{"formula": "lone Y atom on a substrate-free pristine 1T-TiS2 single layer", "case": "at the relaxed adatom position", "xc": "r2SCAN+rVV10", "remark": "the spin state depends on the k-mesh", "Hirshfeld atomic spin moment, Y [μB]": 0.03, "total spin moment M_tot [μB]": 2.03}
{"formula": "Y single atom + V_S(top) + V_S(bottom), nearest pair, in free-standing 1T-SnS2 monolayer", "case": "at the global energy minimum", "xc": "r2SCAN+rVV10", "remark": "the spin state depends on the k-mesh", "Hirshfeld atomic spin moment, Y [μB]": 0.03, "total spin moment M_tot [μB]": 1}